Crystal, Symmetry, System, Method, Remark, Result
ordered Hf0.5Zr0.5O2, #7, "oxygen divacancy, polar orthorhombic, layer-by-layer Hf/Zr ordering on (001), defect charge 0, O site (nearest neighbors: 2 Hf at 2.12–2.24 Å, 2 Zr at 2.15–2.26 Å)", r2SCAN meta-GGA, such values missed their lab check, "initial-state O 1s core-level binding energy shift relative to the pristine crystal for an atom 3.5 Å from the defect center 0.09 eV; initial-state O 1s BE shift vs. the perfect crystal (avg. of 3 atoms, 3.9 Å from defect center) 0.07 eV"
α-quartz SiO2, #154, "germanium replacing silicon next to carbon replacing silicon, q = 0", r2SCAN meta-GGA, such values missed their lab check, initial-state O 1s core-level binding energy shift relative to the pristine crystal for an atom 2.8 Å from the defect center 0.23 eV; initial-state Si 2p core-level binding energy shift relative to the pristine crystal for an atom 3.2 Å from the defect center 0.31 eV; initial-state Si 2p core-level binding energy shift relative to the pristine crystal for an atom 3.5 Å from the defect center 0.29 eV; initial-state Si 2p core-level binding energy shift relative to the pristine crystal for an atom 3.6 Å from the defect center -0.05 eV; initial-state Si 2p core-level binding energy shift relative to the pristine crystal for an atom 3.8 Å from the defect center 0.27 eV; initial-state Si 2p core-level binding energy shift relative to the pristine crystal for an atom 3.9 Å from the defect center 0.06 eV
baddeleyite-type HfO2, -, "arsenic replacing oxygen, +1 charge state, on the oxygen site with 3 hafnium neighbors between 2.04 and 2.14 Å", r2SCAN meta-GGA, such values missed their lab check, "initial-state O 1s core-level binding-energy shift relative to the perfect crystal (single atom 3.3 Å from the defect center, lower value of the 2 inequivalent sites at that distance) 0.03 eV; O 1s BE(defective) − BE(pristine), initial state only, single atom, higher-valued of 2 kinds of site at 3.3 Å from the defect centre 0.29 eV; initial-state O 1s core-level binding energy shift relative to the pristine crystal for an atom 3.5 Å from the defect center 0.17 eV; initial-state O 1s core-level binding energy shift relative to the pristine crystal for an atom 3.8 Å from the defect center 0.40 eV; initial-state O 1s core-level binding energy shift relative to the pristine crystal for an atom 4.0 Å from the defect center 0.35 eV; initial-state O 1s core-level binding energy shift relative to the pristine crystal for an atom 4.2 Å from the defect center 0.48 eV"
ZnGaInO4, #10, "zinc vacancy next to magnesium replacing zinc, ordered rows of gallium and zinc, defect charge -2", r2SCAN meta-GGA, such values missed their lab check, "initial-state O 1s core-level binding energy shift relative to the pristine crystal for an atom 1.4 Å from the defect center -1.59 eV; initial-state O 1s core-level binding energy shift relative to the pristine crystal for an atom 1.7 Å from the defect center -1.48 eV; initial-state ΔEB(O 1s) w.r.t. perfect crystal (avg. of 2 atoms at r = 2.8 Å from defect center, lower-valued of 2 site types at this r) -1.44 eV; O 1s BE(defective) − BE(pristine), initial state only, 2-atom mean for the higher-valued of 2 kinds of site at 2.8 Å from the defect centre -1.02 eV; initial-state O 1s core-level binding-energy shift relative to the perfect crystal (single atom 3.4 Å from the defect center, lower value of the 2 inequivalent sites at that distance) -1.38 eV; O 1s BE(defective) − BE(pristine), initial state only, single atom, higher-valued of 2 kinds of site at 3.4 Å from the defect centre -0.84 eV"
alpha-Al2O3, R-3c, "C on Al's site next to C on O's site, charge -1", r2SCAN meta-GGA, such values missed their lab check, "initial-state O 1s BE shift vs. the perfect crystal (avg. of 2 atoms, 1.9 Å from defect center) 1.20 eV; initial-state ΔBE(O 1s) w.r.t. perfect crystal (one atom at r = 2.7 Å from defect center, 3rd highest value of 3 site types at this r) -1.81 eV; oxygen 1s initial-state chemical shift in binding energy, referenced to the perfect lattice, for the atom with the 2nd highest value among 3 distinct kinds lying 2.7 Å from the centre of the defect -0.45 eV; initial-state O 1s ΔBE referenced to the defect-free host (1 atom, distance to defect center 2.7 Å, algebraic maximum over 3 nonequivalent sites at that distance) -0.35 eV; initial-state O 1s core-level binding-energy shift relative to the perfect crystal (single atom 2.8 Å from the defect center, lower value of the 2 inequivalent sites at that distance) -1.68 eV; O 1s BE(defective) − BE(pristine), initial state only, single atom, higher-valued of 2 kinds of site at 2.8 Å from the defect centre -0.56 eV"
sinoite (Si2N2O), -, "germanium replacing silicon, q = 0", r2SCAN meta-GGA, such values missed their lab check, "initial-state O 1s core-level binding energy shift relative to the pristine crystal for an atom 1.8 Å from the defect center -0.02 eV; initial-state N 1s BE shift vs. the perfect crystal (avg. of 3 atoms, 1.8 Å from defect center) 0.22 eV; initial-state Si 2p BE shift vs. the perfect crystal (avg. of 4 atoms, 3.0 Å from defect center) -0.02 eV; initial-state Si 2p BE shift vs. the perfect crystal (avg. of 2 atoms, 3.1 Å from defect center) -0.01 eV; initial-state Si 2p core-level binding energy shift relative to the pristine crystal for an atom 3.2 Å from the defect center -0.13 eV; initial-state N 1s BE shift vs. the perfect crystal (avg. of 2 atoms, 3.2 Å from defect center) 0.06 eV"
c-In2O3, -, "indium vacancy next to tin replacing indium, defect charge -2, sites: In (6 × O at 2.18 Å) and In (6 × O at 2.13–2.23 Å)", r2SCAN meta-GGA, such values missed their lab check, "initial-state O 1s core-level binding energy shift relative to the pristine crystal for an atom 1.5 Å from the defect center -1.03 eV; initial-state O 1s core-level binding energy shift relative to the pristine crystal for an atom 1.6 Å from the defect center -1.13 eV; initial-state O 1s core-level binding-energy shift relative to the perfect crystal (single atom 2.8 Å from the defect center, lower value of the 2 inequivalent sites at that distance) -1.53 eV; O 1s BE(defective) − BE(pristine), initial state only, 2-atom mean for the higher-valued of 2 kinds of site at 2.8 Å from the defect centre -0.47 eV; initial-state O 1s core-level binding energy shift relative to the pristine crystal for an atom 3.1 Å from the defect center -1.54 eV; initial-state O 1s core-level binding energy shift relative to the pristine crystal for an atom 3.2 Å from the defect center -0.39 eV"
m-ZrO2, -, "interstitial hydrogen atom next to an oxygen vacancy, +1 charge state, on the oxygen site with 3 zirconium neighbors between 2.05 and 2.16 Å", r2SCAN meta-GGA, such values missed their lab check; the H fills the vacancy, initial-state O 1s core-level binding energy shift relative to the pristine crystal for an atom 3.3 Å from the defect center 0.17 eV; initial-state O 1s core-level binding energy shift relative to the pristine crystal for an atom 3.6 Å from the defect center 0.19 eV; initial-state O 1s core-level binding energy shift relative to the pristine crystal for an atom 4.0 Å from the defect center 0.32 eV; initial-state O 1s core-level binding energy shift relative to the pristine crystal for an atom 4.2 Å from the defect center 0.25 eV; initial-state O 1s core-level binding energy shift relative to the pristine crystal for an atom 4.3 Å from the defect center 0.34 eV
monoclinic Ga2O3, -, "oxygen vacancy next to fluorine replacing oxygen, +1 charge state, on the oxygen site with 3 gallium neighbors between 1.84 and 1.94 Å", r2SCAN meta-GGA, such values missed their lab check, "initial-state O 1s core-level binding-energy shift relative to the perfect crystal, averaged over 2 atoms 3.7 Å from the defect center (2nd highest value among 4 site types at that distance) 0.53 eV; initial-state O 1s ΔBE referenced to the defect-free host (1 atom, distance to defect center 3.7 Å, algebraic maximum over 4 nonequivalent sites at that distance) 0.58 eV; initial-state O 1s core-level binding energy shift relative to the pristine crystal for an atom 4.3 Å from the defect center 0.37 eV"